First-principles data

Br4Cu2Fe (space group I-42m, #121) by PBEsol => average DOS within approximately ±0.4 eV of the Fermi level 0.422 states/eV per atom, Hill-averaged shear modulus G_H 10.40 GPa, Hill-averaged Young's modulus 27.18 GPa, ω_max(Γ) of the simulation cell 237.8 cm⁻¹, maximum local spin moment 3.237 μB, Poisson's ratio ν_H in the Hill approximation 0.306
HfZrTa2N2 (space group Imma) by optB86b-vdW => average DOS within approximately ±0.4 eV of the Fermi level 0.453 states/eV per atom
Co3FeS4 (space group I-42m, #121) by PBEsol+SOC => average DOS within approximately ±0.4 eV of the Fermi level 0.964 states/eV per atom, maximum local spin moment 0.004 μB
Al2Ti (space group P6_3/mmc, #194) by vdW-DF-cx (remark: doubtful: the average over energy may be far from the value at the Fermi level itself, and can even change the other way) => average DOS within approximately ±0.4 eV of the Fermi level 0.506 states/eV per atom